Calculated properties

compound, symmetry, system, method, V/N [Å^3/atom]
Ni2CoIn3, Cmmm, -, PET-OMat-S (machine-learned potential), 17.5
Ga3P2As, P3m1, uniaxial strain ε = +2.25% along [0001], PET-OMat-S (machine-learned potential), 22.1